- monoclinic YBi₂SbTe₆ (C2/m, No. 12): r²SCAN+rVV10 cell volume per atom 34.8 A^3/atom
- tetragonal lithium cadmium indium telluride LiCd₂InTe₄ (I4̄, No. 82): HSE06 calculated bandgap 1.79 eV
- triclinic platinum scandium sulfide PtSc₂S₄ (P1̄, No. 2): r²SCAN+rVV10 mass density 4.83 g/cm^3, energy above the lowest-energy combination of other phases 68 meV atom⁻¹, cohesive energy 5.50 eV atom⁻¹
- cubic yttrium scandium phosphide Y₃ScP₄ (Pm3̄m, No. 221): r²SCAN cell volume per atom 22.0 A^3/atom